Simulation summary

According to r²SCAN+rVV10, BrCsHg2S2 in Pmmn, no. 59 has a field gradient Vzz (Cs) of -6.38 ×10²¹ V/m², a field gradient's asymmetry (Cs) of 0.83, a quadrupole coupling size (Cs) of 0.529 MHz, a highest NQR line (Cs) of 0.105 MHz, a field gradient Vzz (Br) of 3.56 ×10²¹ V/m² and a field gradient's asymmetry (Br) of 0.21.
At the DFT (r2SCAN) level, LuNiPb in P-62m, no. 189 shows a field gradient Vzz (Lu) of -7.84 ×10²¹ V/m², a field gradient's asymmetry (Lu) of 0.49, a quadrupole coupling size (Lu) of 661 MHz, a highest NQR line (Lu) of 138 MHz, a field gradient Vzz (Pb) of -20.0 ×10²¹ V/m² and a field gradient's asymmetry (Pb) of 0.55.
At the r²SCAN+rVV10 level, Cl6CsLiZr in P-31c, no. 163 shows a field gradient Vzz (Cl) of 5.50 ×10²¹ V/m², a field gradient's asymmetry (Cl) of 0.21, a quadrupole coupling size (Cl) of 10.9 MHz and a highest NQR line (Cl) of 5.47 MHz.
According to DFT (r2SCAN), CdO7P2Ra in P-1, no. 2 has a field gradient Vzz (Ra) of 19.6 ×10²¹ V/m², a field gradient's asymmetry (Ra) of 0.54, a field gradient Vzz (Cd) of 12.7 ×10²¹ V/m² and a field gradient's asymmetry (Cd) of 0.42.
At the r²SCAN+rVV10 level, As2Cs3CuNa2 in P63/mmc, no. 194 shows a field gradient Vzz (Na) of 1.63 ×10²¹ V/m², a field gradient's asymmetry (Na) of 0.00, a quadrupole coupling size (Na) of 4.10 MHz, a highest NQR line (Na) of 2.05 MHz, a field gradient Vzz (Cu) of -11.2 ×10²¹ V/m² and a field gradient's asymmetry (Cu) of 0.00.
At the DFT (r2SCAN) level, Al2Co3Ga in P4/mmm, no. 123 shows a field gradient Vzz (Ga) of 0.96 ×10²¹ V/m², a field gradient's asymmetry (Ga) of 0.70, a quadrupole coupling size (Ga) of 3.96 MHz, a highest NQR line (Ga) of 2.14 MHz, a field gradient Vzz (Al) of 0.27 ×10²¹ V/m² and a field gradient's asymmetry (Al) of 0.73.
According to DFT (r2SCAN), Hf5La in P-62m, no. 189 has a field gradient Vzz (La) of -1.51 ×10²¹ V/m², a field gradient's asymmetry (La) of 0.00, a quadrupole coupling size (La) of 7.52 MHz and a highest NQR line (La) of 1.61 MHz.
At the r²SCAN+rVV10 level, Ba3Pd2Sb4 in C2/m shows a field gradient Vzz (Pd) of 4.38 ×10²¹ V/m², a field gradient's asymmetry (Pd) of 1, a quadrupole coupling size (Pd) of 69.9 MHz and a highest NQR line (Pd) of 18.5 MHz.
According to DFT (r2SCAN), AlB12C2 in Cm has a field gradient Vzz (Al) of 4.81 ×10²¹ V/m², a field gradient's asymmetry (Al) of 0.34, a quadrupole coupling size (Al) of 17.1 MHz and a highest NQR line (Al) of 5.00 MHz.
According to DFT (r2SCAN), BiCaO3 in C2/c, no. 15 has a field gradient Vzz (Ca) of 3.25 ×10²¹ V/m², a field gradient's asymmetry (Ca) of 0.80, a quadrupole coupling size (Ca) of 3.20 MHz and a highest NQR line (Ca) of 0.640 MHz.
According to r²SCAN+U+rVV10, Br2I2MnNa2 in Cmmm, no. 65 has a field gradient Vzz (Br) of 7.13 ×10²¹ V/m², a field gradient's asymmetry (Br) of 0.03, a quadrupole coupling size (Br) of 53.2 MHz and a highest NQR line (Br) of 26.6 MHz.
At the DFT (r2SCAN) level, Ag2MgPd6 in P42/mnm, no. 136 shows a field gradient Vzz (Mg) of -0.42 ×10²¹ V/m², a field gradient's asymmetry (Mg) of 0.43, a quadrupole coupling size (Mg) of 2.03 MHz, a highest NQR line (Mg) of 0.589 MHz, a field gradient Vzz (Ag) of -2.66 ×10²¹ V/m² and a field gradient's asymmetry (Ag) of 0.11.
At the DFT (r2SCAN) level, Pd3PtSn in Pnma, no. 62 shows a field gradient Vzz (Sn) of 1.80 ×10²¹ V/m² and a field gradient's asymmetry (Sn) of 0.79.
At the r²SCAN+rVV10 level, AuCs6F2H3 in C2/m, no. 12 shows a field gradient Vzz (F) of -0.135 ×10²¹ V/m² and a field gradient's asymmetry (F) of 0.02.
At the r²SCAN+rVV10 level, ordered SnSe0.8S0.2 in I4/mmm, no. 139 shows a field gradient Vzz (S) of 0.61 ×10²¹ V/m², a field gradient's asymmetry (S) of 0.00, a quadrupole coupling size (S) of 1.02 MHz and a highest NQR line (S) of 0.509 MHz.
According to r²SCAN+rVV10, Ni2Sb2Ta in Pnma, no. 62 has a field gradient Vzz (Ta) of 15.3 ×10²¹ V/m², a field gradient's asymmetry (Ta) of 0.64, a quadrupole coupling size (Ta) of 1171 MHz and a highest NQR line (Ta) of 240 MHz.
At the r²SCAN+rVV10 level, ordered K0.5Li0.5Br in Cmcm, no. 63 shows a field gradient Vzz (K) of 0.64 ×10²¹ V/m², a field gradient's asymmetry (K) of 0.29, a quadrupole coupling size (K) of 0.940 MHz, a highest NQR line (K) of 0.476 MHz, a field gradient Vzz (Li) of -0.038 ×10²¹ V/m² and a field gradient's asymmetry (Li) of 0.88.
According to DFT (r2SCAN), NiOs3Sc2 in R-3m, no. 166 has a field gradient Vzz (Sc) of -1.09 ×10²¹ V/m², a field gradient's asymmetry (Sc) of 0.00, a quadrupole coupling size (Sc) of 5.78 MHz, a highest NQR line (Sc) of 1.24 MHz, a field gradient Vzz (Ni) of -2.47 ×10²¹ V/m² and a field gradient's asymmetry (Ni) of 0.00.
According to DFT (r2SCAN), Au4InP10 in R3m has a field gradient Vzz (In) of -8.87 ×10²¹ V/m², a field gradient's asymmetry (In) of 0.00, a quadrupole coupling size (In) of 166 MHz and a highest NQR line (In) of 27.6 MHz.
According to r²SCAN+U, ZnNiPt2O6 in Cmmm has a field gradient Vzz (Zn) of 7.35 ×10²¹ V/m², a field gradient's asymmetry (Zn) of 0.16, a quadrupole coupling size (Zn) of 21.7 MHz, a highest NQR line (Zn) of 6.47 MHz, a field gradient Vzz (Ni) of -18.2 ×10²¹ V/m² and a field gradient's asymmetry (Ni) of 0.02.
According to r²SCAN+U, F6GaNiPd in C2/c, no. 15 has a field gradient Vzz (Ni) of 1.42 ×10²¹ V/m², a field gradient's asymmetry (Ni) of 0.15, a quadrupole coupling size (Ni) of 5.57 MHz, a highest NQR line (Ni) of 2.79 MHz, a field gradient Vzz (Ga) of -3.94 ×10²¹ V/m² and a field gradient's asymmetry (Ga) of 0.46.
At the DFT (r2SCAN) level, Sr2AgGa4Sn3 in P-4m2 shows a field gradient Vzz (Sr) of -1.12 ×10²¹ V/m², a field gradient's asymmetry (Sr) of 0.06, a quadrupole coupling size (Sr) of 8.28 MHz, a highest NQR line (Sr) of 1.38 MHz, a field gradient Vzz (Ag) of -4.88 ×10²¹ V/m² and a field gradient's asymmetry (Ag) of 0.00.
At the r²SCAN+U level, BaCuO2 in P63/mmc shows a field gradient Vzz (Ba) of 13.0 ×10²¹ V/m², a field gradient's asymmetry (Ba) of 0.03, a quadrupole coupling size (Ba) of 74.1 MHz, a highest NQR line (Ba) of 37.1 MHz, a field gradient Vzz (Cu) of 19.5 ×10²¹ V/m² and a field gradient's asymmetry (Cu) of 0.22.
At the DFT (r2SCAN) level, barium zincate in Cmcm, no. 63 shows a field gradient Vzz (Ba) of 4.97 ×10²¹ V/m², a field gradient's asymmetry (Ba) of 0.78, a quadrupole coupling size (Ba) of 28.4 MHz, a highest NQR line (Ba) of 15.6 MHz, a field gradient Vzz (Zn) of -1.73 ×10²¹ V/m² and a field gradient's asymmetry (Zn) of 0.48.